transition-state theory on rev-vdW-DF2//r2SCAN+rVV10 run on amorphous SiO₂ with 4.1 OH/nm², bis(ethylcyclopentadienyl)ruthenium adsorbed on a full inhibitor layer of (dimethylamino)dimethyl(octyl)silane (bound by SiMe2(nOct)(NMe2) + H* → SiC10H23* + C2H7N; 2.8 per nm²), less one molecule per cell,, 1.45 nm² cell, gas at 10 Pa (remark: not checked against measurements; a better pose may have been missed; one patch of a glass that a learned potential made; the reference layer relaxed to a lower form; the slab has a lower form; with estimated vibrations) finished: log10 of the fractional coverage of physisorbed or chemisorbed intact molecules in equilibrium with the gas at 250 °C, not counting reactions = -7.3
optB88-vdW//r2SCAN+rVV10 run on bare Ru(0001) surface, reaction Ru(tmm)(CO)3 → C7H5O3Ru* + H* (by C-H scission; Ru(tmm)(CO)3 = tricarbonyl(trimethylenemethane)ruthenium) at a full inhibitor layer of acetone (bound by acetone → C3H5O* + ½ H2; 4.4 per nm²), 1.57 nm² cell (remark: not checked against measurements; no path to this product was searched; the inhibitors move aside, over an unknown barrier) finished: reaction energy to the adsorbed products, relative to the separated reactants = 0.49 eV
transition-state theory on HSE06-D3(BJ)//r2SCAN+rVV10 run on aminated (001) surface of monoclinic HfO₂ with bridging NH₂ and OH densities of 3.8 and 3.8 nm⁻², respectively, reaction MoF6 → MoF5* + F*, 1.06 nm² cell, gas at 10 Pa (remark: r2SCAN+rVV10 missed its lab check on sticking probabilities; includes a surface proton's move; other bonds change too; the product can fall back, so it assumes a further step that takes 1 s; the slab has a lower form) finished: log10 of the net rate per site in s⁻¹ at 150 °C, for this reaction in the absence of competing ones = 4.2, log10 of the net rate per site in s⁻¹ at 250 °C, for this reaction in the absence of competing ones = 4.2, log10 of the net rate per site in s⁻¹ at 350 °C, for this reaction in the absence of competing ones = 4.0, log10 of the net rate per site in s⁻¹ at 450 °C, for this reaction in the absence of competing ones = 2.1
transition-state theory on rev-vdW-DF2//r2SCAN+rVV10 run on pristine TiN(100), MoO2Cl2 adsorbed on a full inhibitor layer of butanoic acid (bound by nPrCOOH → C4H7O2* + ½ H2; 5.6 per nm²), less one molecule per cell,, 1.78 nm² cell, gas at 10 Pa (remark: not checked against measurements; it binds more strongly between the inhibitors; the adsorbed precursor is ionized, so this holds only at about one per cell; with estimated vibrations) finished: log10 of the fractional coverage of physisorbed or chemisorbed intact molecules in equilibrium with the gas at 400 °C, not counting reactions = -8.7
r2SCAN+rVV10 run on bare W(110) surface, reaction [C4H10O3Si]H* + Hf(NMe2)4 → [C4H10O3Si]Hf(NMe2)3* + HNMe2 (Hf(NMe2)4 = tetrakis(dimethylamido)hafnium) at a full inhibitor layer of butyltrihydroxysilane (bound by Si(nBu)(OH)3 → SiC4H11O3* + ½ H2; 5.4 per nm²), less one molecule per cell,, 1.48 nm² cell (remark: the reference layer relaxed to a lower form) finished: length of the reacting H–N bond in the transition-state structure = 1.06 Å, length of the reacting Hf–O bond in the transition-state structure = 3.18 Å, length of the reacting O–H bond in the transition-state structure = 1.62 Å, length of the reacting Hf–N bond in the transition-state structure = 2.28 Å
r2SCAN+rVV10 run on amorphous MoO3 with 4.1 OH per nm² (a model of molybdenum's native oxide), carrying the product of Ru(cymene)(chd) → Ru(cymene)* + chd, reaction Ru(cymene)* + H2 → RuH(cymene)* + H* (with that H on an atom that held the fragment), 1.46 nm² cell (remark: not checked against measurements; a lower path may exist; from a constrained structure, not a true saddle; includes a rearrangement of the surface; one patch of a glass that a learned potential made; the precursor's own reaction is doubtful) finished: energy barrier with respect to the adsorbed state = 0.35 eV
transition-state theory on rev-vdW-DF2//r2SCAN+rVV10 run on bare Cu(100) surface, reaction MoCl5 → MoCl4* + Cl* at a full inhibitor layer of butanethiol (bound by BuSH → C4H9S* + ½ H2; 5.9 per nm²), 1.01 nm² cell, gas at 10 Pa (remark: not checked against measurements; an unconfirmed saddle; each molecule is taken to wait as the bound ion; the adsorbed precursor is ionized, so this holds only at about one per cell; with estimated vibrations) finished: log10 k_fwd (k_fwd in s⁻¹, adsorbed reactant) at 400 °C = -4.1